Calculated properties

r2SCAN meta-GGA run on CdO14Pb3Ta4 (#166) finished: atomic volume = 13.7 Å³ per atom
DFT (PBEsol) run on B2Cu2S2SeTe (#5) finished: atomic volume = 16.1 Å³ per atom
SevenNet-0 (machine-learned potential) run on CeOs2Si2 (#139) finished: atomic volume = 17.2 Å³ per atom
DFT (PBEsol) run on CoCuNi2 (#139) finished: atomic volume = 10.6 Å³ per atom